DFT results

PET-OMAD-S (machine-learned potential) run on cubic AlSe (Fm-3m) (remark: doubtful: it includes the strain energy of another functional's geometry) finished: total energy with respect to the R3m structure = 199.7 meV atom⁻¹
PBEsol+D3 run on orthorhombic Te2Se (Pnnm) (remark: doubtful: it includes the strain energy of another functional's geometry) finished: total energy with respect to the R3m structure = 88.44 meV atom⁻¹
DFT (LDA) run on rhombohedral AlTe (R-3m), initial structure: R-3m (remark: doubtful: it includes the strain energy of another functional's geometry) finished: total energy with respect to the R3m structure = 3.42 meV atom⁻¹
PET-MAD-S 1.6+D3(BJ) (machine-learned potential) run on wurtzite MgTe finished: total energy with respect to the R3m structure = 0.54 meV atom⁻¹
DFT-PBEsol run on tetragonal GeC (P42/mnm) finished: total energy with respect to the R3m structure = 103.3 meV atom⁻¹
OFR2 run on rhombohedral GaV2C (R-3m) (remark: doubtful: it includes the strain energy of another functional's geometry) finished: total energy with respect to the R3m structure = 59.54 meV atom⁻¹
AM05 run on GaAlP2 (P-4m2) finished: total energy with respect to the R3m structure = 1.21 meV atom⁻¹
DFT-HSE06 run on orthorhombic ordered Mg0.5Zn0.5S (Pmc21) (remark: doubtful: it includes the strain energy of another functional's geometry) finished: total energy with respect to the R3m structure = -7.21 meV atom⁻¹
DFT (LDA) run on r-BS (R-3m) finished: total energy with respect to the R3m structure = -4.93 meV atom⁻¹
DFT-HSE06 run on rhombohedral HfSnO3 (R-3c) (remark: doubtful: it includes the strain energy of another functional's geometry) finished: total energy with respect to the R3m structure = 107.9 meV atom⁻¹
TM run on CdZnTe2 (I-42d) finished: total energy with respect to the R3m structure = -17.92 meV atom⁻¹
HSE06+D3(BJ) run on InSe (F-43m) (remark: doubtful: it includes the strain energy of another functional's geometry) finished: total energy with respect to the R3m structure = 392.3 meV atom⁻¹
rev-vdW-DF2 run on rhombohedral GaS (R-3m) finished: total energy with respect to the R3m structure = 4.93 meV atom⁻¹